Calculations on a film of Rh2Si on Si(110) with r2SCAN with HSE06 band edges yield an electron Schottky barrier of 0.566 eV and a hole Schottky barrier of 0.553 eV.
With r2SCAN+rVV10 with HSE06 band edges, we obtain for PtTe2(0001)/Pb3O4(110) (remark: this method failed a lab check: a barrier's change between two metals on one substrate) an electron Schottky barrier of 0.434 eV and a hole Schottky barrier of 1.31 eV.